Simulation summary

r2SCAN + dilute-defect thermodynamics predicts that orthorhombic Al₆Re (space group Cmcm, No. 63) (0.2 at.% excess Re) (remark: this method missed its lab check on diffusion in compounds) has an apparent activation energy of b-axis diffusion at 300 °C, Al vacancy mechanism, formation plus migration of 1.68 eV and an effective Arrhenius activation energy at 300 °C for interstitial diffusion of Al along [010], defect formation included of 2.22 eV.